[PBEsol] GaP, hafnium-for-gallium substitution, q = +1 (remark: from a small supercell, whose images affect the defect strongly): Hf–P distance to the 4 nearest P neighbors = 2.48 Å, Hf–P bond-stretching stiffness for each of the 4 P atoms closest to Hf = 9.6 eV/Å²